Calculated properties

| Formula | Symmetry | Case | Theory | Remark | Bulk modulus [GPa] | measured |
|---|---|---|---|---|---|---|
| CrRu3 | No. 59 | - | MACE-MPA-0 (machine-learned potential) | - | 298 | - |
| KBaSb | P-62m | - | PBEsol | - | 24 | - |
| SrPdTl | No. 189 | - | r2SCAN | - | 55 | - |
| Co3Pd2 | P4/mmm | on the lattice of Co3Ni2 | PBEsol | - | 456 | - |
| Pb2CdS3 | No. 71 | - | LDA | - | 71 | - |
| Co2MnAl4 | No. 107 | - | MACE-MPA-0 (machine-learned potential) | not the ground state; doubtful: it relaxed to a cell whose proportions differ from the given one's by over 8% | 95 | - |
| HgCdSTe | No. 160 | - | SevenNet-0 (machine-learned potential) | - | 38 | - |
| CsKZn2Sb2 | No. 164 | - | PET-OMat-S (machine-learned potential) | - | 23 | - |
| Cu2HgPbS4 | No. 121 | - | PET-MAD-S 1.6 (machine-learned potential) | - | 65 | - |
| SrAg2GeS2Se2 | No. 18 | - | PET-OMAD-S (machine-learned potential) | - | 42 | - |
| PdCdCu3 | No. 15 | - | MACE-MPA-0 (machine-learned potential) | - | 120 | - |
| Hf2VGe2 | No. 127 | - | PET-OMat-S (machine-learned potential) | - | 145 | - |
| Ta7Ag6 | No. 166 | - | PET-OMAD-S (machine-learned potential) | - | 185 | - |
| Y6IrO12 | No. 148 | - | MACE-MPA-0 (machine-learned potential) | - | 141 | - |
| Ag4Ni4Bi | I4/mmm | - | PBEsol | - | 133 | - |
| Cs2Hg2S3 | No. 12 | - | PET-OMAD-S (machine-learned potential) | - | 23 | - |
| Au6Mn5 | No. 71 | - | MACE-MPA-0 (machine-learned potential) | not the ground state | 101 | - |
| Co5Ti6 | Immm | - | PBEsol | - | 172 | - |
| Ni2PdIn2 | No. 156 | in the unit cell of Ni2CuIn2 | PBEsol | - | 153 | - |
| Sc2SeTe2 | No. 166 | - | r2SCAN+rVV10 | - | 33 | - |
| TlGaSeTe | No. 160 | - | PET-OMAD-S+D3(BJ) (machine-learned potential) | - | 34 | - |
| BiVO4 | Cmcm | - | PET-MAD-S 1.6 (machine-learned potential) | - | 61 | BiVO4 (C2/c): bulk modulus 150 GPa |
| Ta7Pd6 | No. 166 | - | EAM (force field) | - | 193 | - |
| Pt7Ag4 | C2/m | - | EAM (force field) | - | 201 | - |
| GdNiO2 | No. 123 | - | HSE06 | - | 163 | - |
| Hf2Ti2Cd2AlGa | No. 25 | - | SevenNet-0 (machine-learned potential) | - | 100 | - |
| HfCdMg2 | No. 123 | in the unit cell of TiCdMg2 | PBEsol | - | 91 | - |
| SrGeS3 | Pm-3m | - | LDA | - | 74 | - |
| NbMo2SiC4 | P3m1 | P3m1 order with 30% unlike pairs | PET-OMat-S (machine-learned potential) | - | 198 | - |
| NiCo6In | No. 123 | - | MACE-MPA-0 (machine-learned potential) | - | 170 | - |
| CO2 (carbon dioxide) | No. 122 | - | PBEsol | - | 149 | bulk modulus 136 GPa (V (partially collapsed β-cristobalite), EOS fit to 8-65 GPa data, XRD equation of state) |
| In4Al2NAs5 | No. 156 | - | PET-OMat-S+D3(BJ) (machine-learned potential) | - | 64 | - |